| Formula | Space group | Case | Functional | Substitution energy [eV] |
|---|---|---|---|---|
| SrIrZn$_2$ | R3m, no. 160 | yttrium on the strontium site (Y$_{Sr}$), on 1 of 8 sublattice sites | HSE | -0.6 |
| orthorhombic perovskite BaTiO$_3$ | - | tellurium on the titanium site (Te$_{Ti}$), on 1 of 6 sublattice sites | r²SCAN | 7.8 |